When TiNb2N3 (P63mc) is calculated with TM, the density of states within about 0.4 eV of the Fermi level is 0.596 states/eV per atom.
When Al2Se4Te (#87) is calculated with r²SCAN+D3(BJ), the calculated smallest direct gap is 2.079 eV.
When AgCu (#194) (using the SnCu cell parameters) is calculated with DFT-PBEsol, the density of states within about 0.2 eV of the Fermi level is 0.299 states/eV per atom and the mean Fermi velocity is 8.098 10⁵ m/s.
When Cd2Mg2STe3 (#25) is calculated with MACE-MPA-0 (machine-learned potential), the lowest optical phonon at the zone centre (negative if imaginary) is 34.12 cm⁻¹.